First-principles data

Calculations on an interstitial O2 molecule in amorphous In-Ga-Zn oxide (In:Ga:Zn = 2:1:3) with HSE (remark: a learned potential made the glass; not checked against measurements, and a related check on crystals missed) yield a standard deviation over sites beside voids of the effective correlation energy U of 0.39 eV. Calculations on an interstitial O2 molecule in amorphous InGaZnO4 of low density (5.53 g/cm³) with r²SCAN (remark: a learned potential made the glass; not checked against measurements, and a related check on crystals missed) yield a standard deviation over sites beside voids of the effective correlation energy U of 0.33 eV. With HSE, we obtain for interstitial O₂ in a-InGaZnO with In:Ga:Zn = 3:1:2 (remark: a learned potential made the glass; not checked against measurements, and a related check on crystals missed) a standard deviation over sites beside voids of the effective correlation energy U of 0.53 eV.